Computed values

| crystal | space group | system | method | result | measured |
|---|---|---|---|---|---|
| hexagonal TiMoPbC | P63mc | - | DFT (PBEsol) | C33 227.3 GPa; C44 74.56 GPa; Poisson's ratio (Hill) 0.275; polycrystalline longitudinal elastic wave velocity vl 4.838 km/s; speed of sound (shear waves, polycrystal) 2.695 km/s; θD from the mean sound velocity 360.9 K | - |
| tetragonal Cs2N3Cl | P4/mbm | - | DFT (r2SCAN) | C33 34.16 GPa; C44 7.36 GPa; Poisson's ratio (Hill) 0.286; polycrystalline longitudinal elastic wave velocity vl 2.866 km/s; speed of sound (shear waves, polycrystal) 1.569 km/s; θD from the mean sound velocity 175.2 K | - |
| rhombohedral Al6MoO12 | R-3 | - | DFT (PBEsol) | C33 355.7 GPa; C44 143.0 GPa; Poisson's ratio (Hill) 0.280; polycrystalline longitudinal elastic wave velocity vl 9.394 km/s; speed of sound (shear waves, polycrystal) 5.197 km/s; θD from the mean sound velocity 827.0 K | - |
| tetragonal Sc5Sb4Se | I4/m | cell parameters taken from Sc5Sb4Te | DFT (PBEsol) | C33 153.1 GPa; C44 27.65 GPa; Poisson's ratio (Hill) 0.245; polycrystalline longitudinal elastic wave velocity vl 4.634 km/s; speed of sound (shear waves, polycrystal) 2.694 km/s; θD from the mean sound velocity 306.7 K | - |
| tetragonal Ca2Ir4ZnSi3 | P-4m2 | - | DFT (r2SCAN) | C33 231.3 GPa; C44 50.87 GPa; Poisson's ratio (Hill) 0.338; polycrystalline longitudinal elastic wave velocity vl 4.947 km/s; speed of sound (shear waves, polycrystal) 2.446 km/s; θD from the mean sound velocity 318.7 K | - |
| NbRu | P4/nmm | - | DFT (r2SCAN) | C33 317.6 GPa; C44 71.72 GPa; Poisson's ratio (Hill) 0.334; polycrystalline longitudinal elastic wave velocity vl 5.761 km/s; speed of sound (shear waves, polycrystal) 2.873 km/s; θD from the mean sound velocity 380.8 K | - |
| trigonal BiSbSe2Te | P3m1 | cell parameters taken from InSbSe2Te | rev-vdW-DF2 | C33 79.41 GPa; C44 19.58 GPa; Poisson's ratio (Hill) 0.328 | - |
| rhombohedral Ca2SrUO6 | R-3 | - | DFT (PBEsol) | C33 146.4 GPa; C44 45.37 GPa; Poisson's ratio (Hill) 0.295; polycrystalline longitudinal elastic wave velocity vl 5.508 km/s; speed of sound (shear waves, polycrystal) 2.971 km/s; θD from the mean sound velocity 395.8 K | - |
| tetragonal Li (metallic lithium) | I4/mmm | - | DFT (PBEsol) | C33 18.03 GPa; C44 10.20 GPa; Poisson's ratio (Hill) 0.347; polycrystalline longitudinal elastic wave velocity vl 5.899 km/s; speed of sound (shear waves, polycrystal) 2.857 km/s; θD from the mean sound velocity 351.0 K | Li (Im-3m): longitudinal speed of sound 6030 m/s, transverse speed of sound 2820 m/s, or 2.82 km/s (at 12 MHz); Li (bcc, Im-3m): Poisson's ratio 0.36 (polycrystal, derived from measured elastic moduli); Li (phase not stated): Debye temperature 344 K (low temperature limit) |
| tetragonal LuAgOSe | P4/nmm | - | DFT (PBEsol) | C33 117.9 GPa; C44 26.23 GPa; Poisson's ratio (Hill) 0.315; polycrystalline longitudinal elastic wave velocity vl 3.930 km/s; speed of sound (shear waves, polycrystal) 2.045 km/s; θD from the mean sound velocity 264.2 K | - |
| tetragonal Ca3PBrCl2 | P4/mmm | - | BLYP | C33 84.73 GPa; C44 20.12 GPa; Poisson's ratio (Hill) 0.226; polycrystalline longitudinal elastic wave velocity vl 5.228 km/s; speed of sound (shear waves, polycrystal) 3.111 km/s; θD from the mean sound velocity 334.3 K | - |
| InGa2Al3P6 | R3 | on the lattice of InGa2Al3As6 | DFT (r2SCAN) | C33 128.4 GPa; C44 38.82 GPa; Poisson's ratio (Hill) 0.157; polycrystalline longitudinal elastic wave velocity vl 6.045 km/s; speed of sound (shear waves, polycrystal) 3.857 km/s; θD from the mean sound velocity 439.5 K | - |